Simulation summary

With DFT-r2SCAN, we obtain for CaMgAl3 (space group I-4m2, no. 119) a maximum ρλ over the transport axes of 46.0 ×10⁻¹⁶ Ω m².
Calculations on ScHfPt4Ga2 (space group P-6m2, no. 187) with DFT-r2SCAN yield a maximum ρλ over the transport axes of 36.9 ×10⁻¹⁶ Ω m².